ZnSb2 (I4122), on the lattice of CdSb2; r2SCAN (remark: without LO-TO splitting); highest-frequency Γ mode without LO–TO splitting: 168 cm⁻¹
AgTlS (P4/nmm); vdW-DF2 (remark: without LO-TO splitting); highest-frequency Γ mode without LO–TO splitting: 189 cm⁻¹
Cu<sub>2</sub>YLa (Fm-3m, no. 225); r2SCAN; density of states within about 0.2 eV of the Fermi energy: 0.678 states/eV per atom; intraband plasma frequency ω<sub>p</sub> (isotropic average): 5.008 eV; orientation-averaged ρλ product: 11.61 10⁻¹⁶ Ω m²
Al<sub>5</sub>Ag<sub>3</sub> (P2/m, no. 10); r2SCAN; lattice constant a: 6.680 Å; unit-cell edge length b: 2.986 Å; unit-cell parameter c: 6.915 Å; crystal density: 5.804 g/cm^3; ⟨d<sub>NN</sub>⟩: 2.734 Å; lattice parameter β (conventional cell): 108.0 °
YLiC (F-43m, no. 216); PBEsol; volume per atom: 15 Å³ per atom
Ta<sub>2</sub>BaF<sub>6</sub> (P-31m, no. 162), on the lattice of BaV2F6; SevenNet-l3i5 (machine-learned potential) (remark: without LO-TO splitting); highest-frequency Γ mode without LO–TO splitting: 369 cm⁻¹
HgCdSTe (Cm, no. 8); HSE06; calculated direct band gap: 0.638 eV; direction-averaged hole mass m<sub>h</sub> (harmonic mean): 0.167 mₑ
IrPbKH<sub>6</sub> (P3m1, no. 156); PBEsol (remark: without LO-TO splitting); highest-frequency Γ mode without LO–TO splitting: 2019 cm⁻¹
CdMnFr<sub>2</sub>BrCl<sub>5</sub> (Cm, no. 8); HSE06; magnetic moment: 0.5 μ_B/atom
Na2MnSnTe4 (P-4); PBEsol; crystal density: 4.380 g/cm^3; ⟨d<sub>NN</sub>⟩: 2.779 Å; lattice constant a: 7.412 Å; unit-cell parameter c: 10.08 Å; average nearest-neighbor distance at the 4-coordinate Te site: 2.924 Å
MgCu<sub>2</sub>GeSSe<sub>3</sub> (Cm, no. 8), at 2 GPa; PBEsol; lowest zone-center optical phonon frequency (negative if imaginary): 50.64 cm⁻¹
L10 MnNi (P4/mmm); HISS; calculated band-gap energy: 0.0 eV [lab value: MnNi (L1_0, P4/mmm): band gap 0 eV (a metal, no gap)]